DFT results

Calculations on an O atom (bonded to 2 In and 1 Zn; 3.42 Å from the defect) at interstitial H (charge -1; as H on metal; nearest metals Zn at 1.8 Å, In at 2.0 Å, Ga at 2.8 Å, Ga at 3.1 Å and In at 3.2 Å) in InGaZnO$_{4}$ with an amorphous structure with LAK on r2SCAN geometries (remark: such values missed their lab check; a learned potential made the glass; usually not the lowest form at this charge) yield a ¹⁷O quadrupolar coupling constant C_Q of 2.78 MHz.